{"compound": "Nb7P4", "space_group": "C2/m, No. 12", "method": "DFT-PBEsol", "highest phonon energy ħω_max [meV]": 56}